First-principles data

crystal  system  theory  remark  result
reaction SiH₄* + Br* → SiH₃* + HBr* on Si-terminated NbSi₂(101̄2) precovered with 6.5 Br per nm²  in-plane cell area 1.53 nm²  RPBE//rev-vdW-DF2  the surface itself rearranges; the barrier may be too high, as the path starts above the reactants' lowest state; the layer rearranges into a higher form than its reference, and a lower one may exist  reaction barrier referenced to the separately adsorbed reactants 2.63 eV; E_a,rev (from separately adsorbed products) 2.13 eV
amorphous sp²-bonded BN  reaction B-N + H2S → B-SH + H-N of one molecule with one B-N bond, at one 1.46 Å bond picked as typical, with the attacked B bonded to 3 N, and the leaving N to 3 B at angles of 121° and 129° to the bond  rev-vdW-DF2 on r²SCAN+rVV10 geometries  not checked against measurements; the glass is a bond-switching model  E(pre-reaction complex) − E(empty glass) − E(free molecule) -0.52 eV